1. MoNb5 (Cmmm, No. 65), -1.2% axial strain in the [010] direction: r2SCAN+SOC volume 18 Å³/atom
2. Sr4ZnAu (P4/mmm): HSE06 hybrid DFT volume 40 Å³/atom